Simulation summary

ωB97M-V//r2SCAN+rVV10 with a CCSD(T) cluster correction run on Cl-covered Si(001)-2×1, strained by +3.0% in its plane, reaction H2(g) + Cl* → H* + HCl(g) (exchange with a surface group; the two bonds swap partners) at a surface Si atom, 2.51 nm² supercell (remark: not checked against measurements) finished: activation barrier (from the adsorbed state) = 2.04 eV, transition-state energy (relative to the separated reactants) = 2.00 eV, reverse barrier (from the adsorbed products) = 1.43 eV